First-principles data

Q: What does r²SCAN+rVV10 give for a single Mo atom adsorbed on Si(111) with a monolayer of Cl (one atop each top-layer Si atom) (remark: it has partly or wholly broken a bond of the surface)?
A: The dTS(ad–Cl), shortest, lowest-barrier hop is 2.29 Å, the hTS of the easiest hop (zero at the clean surface's outermost atom) is -0.59 Å and the abs(μ_spin) on the adatom (Hirshfeld, easiest-hop saddle) is 2.79 μB.